First-principles data

Q: What does r2SCAN + transition-state theory with r2SCAN vibrations give for Ni1 Si1 (Pnma, orthorhombic) (no deviation from stoichiometry) (remark: this method missed its lab check on diffusion in compounds; a lower path may exist)?
A: The activation energy for net-transport (non-tracer) diffusion of whole formula units along the b axis at 300 °C is 3.35 eV, the log10[Df.u. (cm² s⁻¹)] for net mass transport, not tracer diffusion, at 100 °C, ∥ b is -44.6, the log10[Df.u. (cm² s⁻¹)] for net mass transport, not tracer diffusion, at 300 °C, ∥ b is -28.8, the log10[Df.u. (cm² s⁻¹)] for net mass transport, not tracer diffusion, at 400 °C, ∥ b is -24.4, the Arrhenius prefactor for net mass transport of formula units along [010], non-tracer diffusivity is 5 cm²/s and the diffusional activation volume, net transport of stoichiometric formula units rather than tracer, b direction is 0.77 atomic volumes.

Q: What does PBEsol + transition-state theory with r2SCAN vibrations give for Pd2 Si1 (P-62m, hexagonal) (0.2 atomic percent excess palladium) (remark: the same calculation in r2SCAN missed its lab check on diffusion in compounds; may not be converged with the cell's size; the crystal distorts easily, so it may depend on the cell; a lower path may exist)?
A: The activation energy for net-transport (non-tracer) diffusion of whole formula units along the c axis at 300 °C is 0.65 eV.

Q: What does r2SCAN + transition-state theory with r2SCAN vibrations give for Si1 Ti1 (Pnma, orthorhombic) (no deviation from stoichiometry) (remark: this method missed its lab check on diffusion in compounds; leaves out a mechanism that could be faster; a lower path may exist)?
A: The activation energy for net-transport (non-tracer) diffusion of whole formula units along the b axis at 300 °C is 5.14 eV, the log10[Df.u. (cm² s⁻¹)] for net mass transport, not tracer diffusion, at 100 °C, ∥ b is -69.0, the log10[Df.u. (cm² s⁻¹)] for net mass transport, not tracer diffusion, at 300 °C, ∥ b is -44.8, the log10[Df.u. (cm² s⁻¹)] for net mass transport, not tracer diffusion, at 400 °C, ∥ b is -38.1, the Arrhenius prefactor for net mass transport of formula units along [010], non-tracer diffusivity is 2 cm²/s and the diffusional activation volume, net transport of stoichiometric formula units rather than tracer, b direction is 1.42 atomic volumes.